Computed values

Calculations on Ga2 Se1 Si1 (I-42d) with r2SCAN yield a directionally averaged hole effective mass (harmonic mean) of 0.205 mₑ and a median of the optical transition energies of 3.943 eV.

Calculations on Cs2 La2 Se3 Te1 (P3m1) with PBEsol yield a directionally averaged hole effective mass (harmonic mean) of 0.704 mₑ.

With PBEsol, we obtain for Cs1 F6 Li1 Zr1 (P312) a directionally averaged hole effective mass (harmonic mean) of 2.389 mₑ.

Calculations on S9 Sb2 Si3 (P63/m) (-2% (0001) biaxial strain) with r2SCAN+D3(BJ) yield a directionally averaged hole effective mass (harmonic mean) of 3.236 mₑ, an E(ε) − E(0) of 3.905 meV/atom and an average in-plane stress (tensile positive) of -1.211 GPa.

Calculations on Sr2 Te3 (P-1) (constrained to the Sr2Se3 lattice) with MGGAC (remark: doubtful) yield a directionally averaged hole effective mass (harmonic mean) of 0.242 mₑ.

Calculations on C4H12P10S8 (P-1) (P = 2 GPa) with rVV10 yield a directionally averaged hole effective mass (harmonic mean) of 0.583 mₑ.

Calculations on SrZnO2 (strontium zincate) (R-3m) with TASK yield a directionally averaged hole effective mass (harmonic mean) of 1.554 mₑ.

Calculations on C2H7N3O2 (P-1) (P = 1 GPa) with r2SCAN+D3(BJ) (remark: doubtful) yield a directionally averaged hole effective mass (harmonic mean) of 3.138 mₑ.

Calculations on C1 Cl1 La1 N2 (P21/m) (-3.6% (001) biaxial strain) with LDA (remark: doubtful) yield a directionally averaged hole effective mass (harmonic mean) of 0.898 mₑ.

With r2SCAN+rVV10, we obtain for C4H5BrClN3 (P-1) (P = 1 GPa) (remark: doubtful) a directionally averaged hole effective mass (harmonic mean) of 1.398 mₑ.

Calculations on As1 Be1 K4 P1 (R3m) with r2SCAN (remark: doubtful) yield a directionally averaged hole effective mass (harmonic mean) of 2.735 mₑ.

With PBEsol+D3(BJ), we obtain for C8H10P2 (P21/c) (remark: doubtful) a directionally averaged hole effective mass (harmonic mean) of 3.704 mₑ.

Calculations on C14H10Ga2Cl4O4 (P-1) with r2SCAN+D3(BJ) (remark: doubtful) yield a directionally averaged hole effective mass (harmonic mean) of 6.978 mₑ.

With r2SCAN, we obtain for Lu2S2Te (Immm) a directionally averaged hole effective mass (harmonic mean) of 0.332 mₑ.

Calculations on Al4InGaP4As2 (Cm) with HLE17 yield a directionally averaged hole effective mass (harmonic mean) of 0.321 mₑ.

Calculations on NaYO2 (sodium yttrium oxide) (R-3m) with r2SCAN+rVV10 (remark: doubtful) yield a directionally averaged hole effective mass (harmonic mean) of 2.785 mₑ.